Relaxed structures from a DFT study of interstitial He at the 90° Shockley partial in Ge (Fd-3m)

They can include metastable forms and reference structures, such as a clean host or a free molecule. Learned potentials proposed many of the starting structures, and made any amorphous part.

The defect in the dipole's cell (Ge576He), relaxed in r2SCAN:
577
Lattice="19.6782 -19.7375 0.0104 21.9969 19.7375 -0.0297 0 0 16.0607" pbc="T T T"
Ge 20.51 -16.855 0.017
Ge 22.79 -16.017 0.014
Ge 15.738 -13.565 0.011
Ge 22.698 -13.559 0.01
Ge 18.056 -12.737 0.013
Ge 24.976 -12.693 0.007
Ge 11.009 -10.299 0.014
Ge 18.022 -10.27 0.009
Ge 24.948 -10.251 0.003
Ge 20.344 -9.45 0.007
Ge 20.374 -6.987 0.008
Ge 27.268 -6.994 -0.005
Ge 15.731 -6.16 0.002
Ge 22.698 -6.164 0.004
Ge 29.575 -6.192 0.018
Ge 8.613 -6.145 0.008
Ge 15.833 -3.69 0.002
Ge 22.802 -3.702 0.005
Ge 29.609 -3.747 0.027
Ge 3.83 -2.878 0.021
Ge 18.205 -2.879 0.002
Ge 25.134 -2.878 -0.004
Ge 18.519 -0.426 0.009
Ge 1.134 0.415 0.035
Ge 20.853 0.418 -0.011
Ge 35.529 2.818 0.002
Ge 7.674 2.918 -0.005
Ge 21.15 2.87 0.001
Ge 14.357 3.021 0.016
Ge 30.62 3.587 0.041
Ge 23.498 3.702 -0.001
Ge 37.831 3.706 -0.005
Ge 16.66 3.766 0.003
Ge 30.65 6.089 0.013
Ge 16.72 6.203 0.006
Ge 23.608 6.163 -0.002
Ge 33.001 6.932 -0.014
Ge 19.026 7.008 -0.002
Ge 25.951 6.973 -0.001
Ge 25.982 9.443 -0.003
Ge 12.159 9.459 -0.013
Ge 19.047 9.455 0.001
Ge 14.458 10.257 0.023
Ge 21.351 10.281 -0.007
Ge 28.316 10.259 0.008
Ge 21.316 12.738 -0.008
Ge 28.29 12.737 -0.005
Ge 16.72 13.508 -0.015
Ge 23.62 13.564 -0.011
Ge 23.525 16.024 -0.012
Ge 18.895 16.834 -0.015
Ge 3.498 -0.414 0.083
Ge 7.951 0.449 0.072
Ge 14.432 12.689 0.057
Ge 31.921 -2.99 0.158
Ge 13.924 0.643 0.274
Ge 32.483 -0.652 0.695
Ge 11.605 0.65 1.304
Ge 34.796 -0.633 1.727
Ge 11.043 3.002 1.841
Ge 12.198 -6.083 1.942
Ge 12.233 -3.578 1.874
Ge 24.336 0.406 1.937
Ge 8.717 7.068 1.937
Ge 17.049 -16.855 2.022
Ge 19.343 -16.015 2.024
Ge 19.237 -13.558 2.018
Ge 26.126 -13.526 1.999
Ge 14.506 -12.797 2.017
Ge 21.539 -12.731 2.015
Ge 14.503 -10.299 2.01
Ge 21.504 -10.274 2.011
Ge 28.377 -10.248 1.983
Ge 16.841 -9.464 2.019
Ge 30.691 -9.494 2.003
Ge 9.839 -9.439 2.024
Ge 23.807 -9.439 2.012
Ge 30.683 -7.076 2.01
Ge 16.875 -6.984 2.021
Ge 23.834 -6.987 2.011
Ge 9.844 -6.928 2.011
Ge 19.22 -6.17 2.017
Ge 26.144 -6.169 2.004
Ge 5.035 -3.689 2.034
Ge 19.325 -3.703 2.021
Ge 26.235 -3.716 2.006
Ge 35.222 -3.022 2.011
Ge 21.674 -2.875 2.009
Ge 28.547 -2.913 2.043
Ge 7.356 -2.827 2.043
Ge 14.677 -2.816 1.987
Ge 28.805 -0.451 1.96
Ge 21.964 -0.42 1.99
Ge 17.489 0.425 2.038
Ge 39.368 0.418 1.988
Ge 4.268 2.886 2.015
Ge 17.717 2.882 2.015
Ge 24.656 2.859 1.993
Ge 34.174 3.529 1.998
Ge 27.051 3.644 1.987
Ge 20.038 3.706 2.01
Ge 6.511 3.769 1.98
Ge 13.272 3.899 1.997
Ge 27.128 6.126 1.995
Ge 34.161 6.051 1.991
Ge 20.144 6.164 2.006
Ge 13.299 6.305 2.011
Ge 29.491 6.921 2.037
Ge 15.608 7.037 2.014
Ge 22.465 6.995 2.004
Ge 29.507 9.426 2.014
Ge 15.611 9.464 2.026
Ge 22.499 9.456 2.004
Ge 17.903 10.282 2.009
Ge 24.821 10.279 2.002
Ge 17.865 12.725 2.007
Ge 24.795 12.746 2
Ge 20.152 13.555 2.001
Ge 27.116 13.58 2.002
Ge 20.052 16.006 1.993
Ge 22.331 16.846 1.993
Ge 22.018 19.309 2.003
Ge 32.971 -6.282 2.105
Ge 15.176 -0.385 2.084
Ge 4.673 0.435 2.089
Ge 31.712 2.761 2.113
Ge 32.956 -3.86 2.166
Ge 7.087 -0.356 2.197
Ge 31.098 0.353 2.421
Ge 11.741 -0.357 3.607
Ge 35.76 0.351 3.83
Ge 11.131 -2.765 3.909
Ge 38.175 -0.439 3.938
Ge 27.66 0.381 3.937
Ge 9.888 3.855 3.862
Ge 9.874 6.278 3.921
Ge 20.516 -16.851 4.031
Ge 22.794 -16.01 4.031
Ge 15.729 -13.585 4.02
Ge 22.693 -13.559 4.023
Ge 18.049 -12.751 4.022
Ge 24.98 -12.728 4.016
Ge 11.007 -10.305 4.026
Ge 18.022 -10.284 4.021
Ge 24.94 -10.284 4.015
Ge 20.344 -9.461 4.019
Ge 27.232 -9.465 3.998
Ge 13.335 -9.43 4.008
Ge 20.376 -6.999 4.018
Ge 27.234 -7.038 4.01
Ge 13.351 -6.925 3.985
Ge 29.544 -6.307 4.014
Ge 22.696 -6.167 4.017
Ge 8.683 -6.057 4.03
Ge 15.713 -6.131 4.026
Ge 29.57 -3.902 4.027
Ge 36.335 -3.772 4.046
Ge 22.799 -3.71 4.013
Ge 15.787 -3.649 4.034
Ge 8.671 -3.535 4.023
Ge 3.8 -2.888 4.031
Ge 18.181 -2.863 4.029
Ge 25.121 -2.885 4.008
Ge 3.477 -0.424 4.037
Ge 25.346 -0.428 3.984
Ge 1.15 0.424 4.011
Ge 20.869 0.416 4.032
Ge 28.162 2.812 4.034
Ge 35.489 2.822 3.978
Ge 14.293 2.909 3.981
Ge 21.162 2.871 4.013
Ge 7.624 3.017 4.014
Ge 16.605 3.713 4.018
Ge 23.511 3.699 4.001
Ge 37.811 3.683 3.989
Ge 16.698 6.167 4.02
Ge 23.62 6.166 4.005
Ge 32.999 6.922 4.009
Ge 19.007 6.984 4.013
Ge 25.966 6.98 4
Ge 12.161 7.073 4.015
Ge 19.036 9.436 4.012
Ge 12.153 9.492 4.022
Ge 26.001 9.46 4.003
Ge 14.466 10.245 4.043
Ge 21.339 10.27 4.012
Ge 28.34 10.295 4.011
Ge 21.305 12.728 4.009
Ge 28.338 12.792 4.004
Ge 16.719 13.523 4.026
Ge 23.608 13.553 4.006
Ge 23.503 16.01 4
Ge 18.901 16.847 4
Ge 18.497 -0.41 4.085
Ge 14.034 0.447 4.063
Ge 30.608 3.573 4.146
Ge 30.644 6.079 4.079
Ge 14.449 12.667 4.078
Ge 31.799 -3.004 4.185
Ge 8.052 0.628 4.3
Ge 31.235 -0.652 4.725
Ge 10.361 0.64 5.342
Ge 28.912 -0.646 5.748
Ge 39.351 0.409 5.944
Ge 10.923 2.982 5.87
Ge 17.021 -16.865 6.031
Ge 19.324 -16.029 6.036
Ge 19.226 -13.568 6.034
Ge 26.125 -13.51 6.039
Ge 14.554 -12.743 6.027
Ge 21.53 -12.743 6.032
Ge 14.527 -10.264 6.013
Ge 21.493 -10.286 6.03
Ge 28.385 -10.258 6.001
Ge 23.796 -9.458 6.022
Ge 30.685 -9.46 6.038
Ge 9.837 -9.445 6.036
Ge 16.861 -9.448 6.025
Ge 16.89 -6.978 6.022
Ge 23.815 -7.011 6.025
Ge 30.679 -7.04 6.046
Ge 9.844 -6.939 6.033
Ge 19.232 -6.168 6.024
Ge 26.121 -6.205 6.017
Ge 12.192 -6.092 6.009
Ge 26.18 -3.769 6.02
Ge 5.017 -3.711 6.028
Ge 19.34 -3.706 6.023
Ge 12.22 -3.588 5.984
Ge 28.483 -3.024 6.008
Ge 21.687 -2.875 6.021
Ge 35.17 -2.921 6.03
Ge 7.318 -2.824 6.019
Ge 34.892 -0.453 5.955
Ge 21.979 -0.422 6.032
Ge 24.312 0.422 6.011
Ge 4.274 2.899 6.027
Ge 17.703 2.874 6.028
Ge 24.63 2.875 6.019
Ge 13.232 3.744 5.998
Ge 20.035 3.698 6.019
Ge 27.001 3.686 6.016
Ge 34.315 3.664 6.023
Ge 6.523 3.793 6.042
Ge 34.231 6.14 6.012
Ge 13.267 6.189 6.007
Ge 20.142 6.16 6.02
Ge 27.108 6.156 6.019
Ge 8.733 7.047 5.956
Ge 15.574 6.991 6.029
Ge 22.467 6.983 6.015
Ge 29.462 6.965 6.049
Ge 15.594 9.431 6.047
Ge 22.498 9.446 6.016
Ge 29.497 9.453 6.027
Ge 17.895 10.248 6.021
Ge 24.821 10.265 6.013
Ge 17.869 12.691 6.018
Ge 24.79 12.732 6.01
Ge 20.148 13.556 6.015
Ge 27.108 13.56 6.011
Ge 20.058 16.014 6.012
Ge 22.34 16.851 6.009
Ge 22.04 19.318 5.983
Ge 32.977 -6.265 6.09
Ge 32.953 -3.843 6.146
Ge 14.632 -2.815 6.067
Ge 6.806 -0.385 6.128
Ge 4.503 0.432 6.067
Ge 17.318 0.43 6.095
Ge 31.991 2.799 6.134
Ge 14.893 -0.346 6.203
Ge 32.612 0.387 6.44
Ge 10.23 -0.39 7.62
Ge 27.932 0.343 7.844
Ge 10.852 -2.803 7.916
Ge 36.04 0.381 7.926
Ge 9.89 3.842 7.911
Ge 20.51 -16.855 8.044
Ge 22.79 -16.017 8.043
Ge 15.738 -13.565 8.041
Ge 22.698 -13.559 8.039
Ge 18.056 -12.737 8.043
Ge 24.976 -12.693 8.037
Ge 11.008 -10.297 8.045
Ge 18.023 -10.269 8.039
Ge 24.949 -10.25 8.033
Ge 13.345 -9.455 8.023
Ge 20.344 -9.45 8.037
Ge 27.25 -9.432 8.008
Ge 13.377 -6.967 8
Ge 20.374 -6.987 8.038
Ge 27.269 -6.993 8.025
Ge 15.731 -6.16 8.032
Ge 22.698 -6.164 8.034
Ge 29.576 -6.191 8.048
Ge 8.613 -6.145 8.039
Ge 36.322 -3.794 8.014
Ge 8.529 -3.668 8.028
Ge 15.833 -3.69 8.032
Ge 22.801 -3.702 8.034
Ge 18.205 -2.879 8.031
Ge 25.132 -2.879 8.024
Ge 18.519 -0.426 8.039
Ge 25.509 -0.433 7.955
Ge 38.344 -0.435 7.988
Ge 20.852 0.418 8.019
Ge 28.199 2.811 7.981
Ge 35.529 2.821 8.03
Ge 7.674 2.918 8.025
Ge 21.15 2.871 8.031
Ge 14.357 3.021 8.047
Ge 23.497 3.702 8.029
Ge 37.832 3.706 8.024
Ge 16.66 3.766 8.034
Ge 30.647 6.093 8.039
Ge 16.72 6.202 8.037
Ge 23.608 6.163 8.028
Ge 9.866 6.264 7.965
Ge 32.999 6.934 8.017
Ge 12.164 7.038 8.009
Ge 19.026 7.008 8.029
Ge 25.95 6.973 8.03
Ge 25.982 9.443 8.028
Ge 12.159 9.459 8.017
Ge 19.047 9.455 8.032
Ge 21.351 10.281 8.023
Ge 28.316 10.259 8.039
Ge 21.316 12.738 8.021
Ge 28.29 12.738 8.026
Ge 16.72 13.509 8.017
Ge 23.62 13.564 8.019
Ge 23.525 16.024 8.017
Ge 18.895 16.834 8.017
Ge 29.612 -3.745 8.056
Ge 3.83 -2.877 8.051
Ge 3.498 -0.414 8.111
Ge 1.133 0.415 8.06
Ge 7.951 0.449 8.102
Ge 30.607 3.593 8.052
Ge 14.458 10.257 8.054
Ge 14.432 12.69 8.089
Ge 31.923 -2.98 8.187
Ge 13.924 0.643 8.305
Ge 32.482 -0.637 8.725
Ge 11.605 0.65 9.335
Ge 34.804 -0.623 9.766
Ge 12.233 -3.578 9.905
Ge 11.043 3.002 9.871
Ge 17.057 -16.853 10.048
Ge 19.239 -13.556 10.047
Ge 26.126 -13.526 10.029
Ge 14.508 -12.795 10.047
Ge 21.541 -12.731 10.045
Ge 14.503 -10.298 10.04
Ge 21.504 -10.274 10.041
Ge 28.378 -10.247 10.013
Ge 16.842 -9.463 10.049
Ge 30.691 -9.493 10.033
Ge 23.807 -9.44 10.042
Ge 30.683 -7.074 10.04
Ge 23.832 -6.989 10.041
Ge 9.844 -6.928 10.042
Ge 19.22 -6.17 10.047
Ge 26.141 -6.172 10.033
Ge 12.198 -6.084 9.973
Ge 26.229 -3.72 10.035
Ge 35.221 -3.015 10.042
Ge 21.674 -2.875 10.039
Ge 14.678 -2.816 10.017
Ge 28.778 -0.461 9.982
Ge 21.962 -0.42 10.019
Ge 24.334 0.406 9.967
Ge 39.377 0.42 10.016
Ge 4.267 2.886 10.045
Ge 17.717 2.881 10.046
Ge 24.655 2.859 10.024
Ge 34.174 3.532 10.022
Ge 27.05 3.643 10.018
Ge 20.039 3.706 10.041
Ge 6.511 3.769 10.01
Ge 13.272 3.899 10.028
Ge 27.128 6.125 10.026
Ge 34.162 6.052 10.019
Ge 20.145 6.163 10.037
Ge 13.299 6.305 10.041
Ge 15.608 7.037 10.045
Ge 22.465 6.994 10.035
Ge 8.717 7.069 9.967
Ge 29.508 9.424 10.044
Ge 22.499 9.456 10.034
Ge 17.904 10.282 10.04
Ge 24.821 10.279 10.032
Ge 17.865 12.726 10.038
Ge 24.795 12.746 10.031
Ge 20.154 13.554 10.031
Ge 27.116 13.58 10.033
Ge 20.055 16.004 10.022
Ge 22.333 16.846 10.023
Ge 22.024 19.309 10.031
Ge 19.348 -16.014 10.052
Ge 9.839 -9.439 10.055
Ge 16.875 -6.983 10.052
Ge 32.97 -6.277 10.135
Ge 5.035 -3.689 10.065
Ge 19.325 -3.702 10.051
Ge 28.54 -2.92 10.071
Ge 7.356 -2.827 10.074
Ge 15.177 -0.385 10.115
Ge 4.672 0.435 10.118
Ge 17.49 0.424 10.069
Ge 31.687 2.769 10.12
Ge 29.491 6.918 10.068
Ge 15.611 9.464 10.057
Ge 32.955 -3.853 10.197
Ge 7.086 -0.356 10.227
Ge 31.056 0.351 10.431
Ge 11.741 -0.357 11.638
Ge 11.13 -2.765 11.94
Ge 35.812 0.354 11.864
He 33.245 1.321 11.926
Ge 9.888 3.855 11.892
Ge 15.736 -13.576 12.05
Ge 24.98 -12.728 12.047
Ge 24.939 -10.285 12.045
Ge 20.346 -9.459 12.049
Ge 27.232 -9.466 12.028
Ge 13.335 -9.431 12.039
Ge 20.376 -6.997 12.049
Ge 27.232 -7.04 12.04
Ge 13.351 -6.925 12.015
Ge 29.542 -6.308 12.044
Ge 22.696 -6.166 12.047
Ge 22.798 -3.71 12.043
Ge 25.119 -2.886 12.039
Ge 25.34 -0.428 12.015
Ge 38.204 -0.445 11.972
Ge 1.152 0.424 12.042
Ge 27.653 0.378 11.968
Ge 35.525 2.837 12
Ge 14.293 2.909 12.012
Ge 21.163 2.871 12.044
Ge 7.623 3.017 12.045
Ge 16.605 3.713 12.048
Ge 23.512 3.698 12.033
Ge 37.836 3.696 12.018
Ge 23.621 6.166 12.036
Ge 9.874 6.279 11.951
Ge 33 6.92 12.04
Ge 19.008 6.984 12.043
Ge 25.967 6.978 12.031
Ge 12.16 7.074 12.045
Ge 19.036 9.436 12.042
Ge 26.002 9.459 12.034
Ge 21.34 10.27 12.042
Ge 28.341 10.293 12.043
Ge 21.306 12.727 12.04
Ge 28.338 12.791 12.035
Ge 23.609 13.553 12.036
Ge 23.504 16.01 12.03
Ge 18.907 16.841 12.031
Ge 20.517 -16.851 12.061
Ge 22.795 -16.009 12.062
Ge 22.693 -13.559 12.053
Ge 18.055 -12.746 12.053
Ge 11.007 -10.307 12.057
Ge 18.025 -10.28 12.051
Ge 8.683 -6.057 12.061
Ge 15.713 -6.131 12.057
Ge 29.566 -3.903 12.057
Ge 36.336 -3.769 12.076
Ge 15.787 -3.649 12.064
Ge 8.671 -3.535 12.054
Ge 3.801 -2.888 12.062
Ge 18.182 -2.863 12.059
Ge 3.479 -0.424 12.067
Ge 18.499 -0.41 12.116
Ge 14.034 0.447 12.094
Ge 20.871 0.416 12.064
Ge 28.162 2.809 12.065
Ge 30.646 6.074 12.11
Ge 16.698 6.166 12.051
Ge 12.153 9.493 12.052
Ge 14.466 10.247 12.072
Ge 14.449 12.669 12.108
Ge 16.719 13.526 12.056
Ge 31.792 -3 12.216
Ge 30.609 3.567 12.179
Ge 8.051 0.628 12.331
Ge 31.207 -0.652 12.753
Ge 10.36 0.641 13.372
Ge 28.9 -0.653 13.782
Ge 10.922 2.982 13.901
Ge 14.528 -10.265 14.044
Ge 28.385 -10.258 14.031
Ge 26.119 -6.208 14.048
Ge 12.192 -6.092 14.04
Ge 12.22 -3.589 14.015
Ge 28.477 -3.03 14.039
Ge 7.318 -2.824 14.05
Ge 34.89 -0.445 13.979
Ge 24.314 0.422 14.045
Ge 39.362 0.411 13.98
Ge 13.232 3.744 14.028
Ge 20.036 3.698 14.049
Ge 27.006 3.684 14.049
Ge 34.323 3.657 14.048
Ge 34.233 6.134 14.042
Ge 13.267 6.19 14.037
Ge 8.733 7.048 13.987
Ge 22.467 6.983 14.045
Ge 22.499 9.446 14.046
Ge 24.821 10.265 14.044
Ge 17.869 12.691 14.048
Ge 24.79 12.732 14.04
Ge 20.149 13.554 14.046
Ge 27.108 13.56 14.041
Ge 20.061 16.011 14.043
Ge 22.342 16.851 14.04
Ge 22.046 19.318 14.016
Ge 17.027 -16.863 14.065
Ge 19.328 -16.028 14.068
Ge 19.227 -13.567 14.065
Ge 26.125 -13.51 14.069
Ge 14.555 -12.744 14.057
Ge 21.531 -12.742 14.063
Ge 21.493 -10.286 14.061
Ge 23.796 -9.459 14.053
Ge 30.685 -9.46 14.068
Ge 9.838 -9.446 14.066
Ge 16.861 -9.448 14.056
Ge 16.89 -6.978 14.053
Ge 23.814 -7.012 14.055
Ge 30.679 -7.039 14.076
Ge 9.844 -6.94 14.064
Ge 32.977 -6.263 14.119
Ge 19.232 -6.167 14.055
Ge 26.175 -3.773 14.051
Ge 5.017 -3.711 14.058
Ge 19.34 -3.706 14.054
Ge 21.687 -2.875 14.053
Ge 35.171 -2.914 14.059
Ge 14.632 -2.815 14.098
Ge 21.981 -0.422 14.065
Ge 4.503 0.432 14.099
Ge 17.319 0.429 14.126
Ge 4.273 2.899 14.059
Ge 17.704 2.874 14.059
Ge 24.633 2.874 14.051
Ge 6.522 3.793 14.073
Ge 20.142 6.16 14.05
Ge 27.11 6.154 14.05
Ge 15.574 6.991 14.059
Ge 29.465 6.96 14.081
Ge 15.594 9.431 14.076
Ge 29.498 9.449 14.059
Ge 17.895 10.248 14.051
Ge 32.953 -3.84 14.173
Ge 6.805 -0.385 14.159
Ge 14.893 -0.346 14.233
Ge 31.991 2.796 14.179
Ge 32.596 0.372 14.484
Ge 10.229 -0.39 15.65
Ge 10.851 -2.803 15.946
Ge 27.942 0.342 15.883
Ge 9.89 3.842 15.942
Ge 27.25 -9.433 16.039
Ge 13.377 -6.967 16.031
Ge 36.322 -3.795 16.041
Ge 25.516 -0.433 15.989
Ge 38.343 -0.436 16.017
Ge 36.038 0.379 15.956
Ge 28.207 2.81 16.015
Ge 9.866 6.264 15.996
Ge 12.164 7.038 16.039
Ge 13.345 -9.456 16.054
Ge 8.529 -3.668 16.058
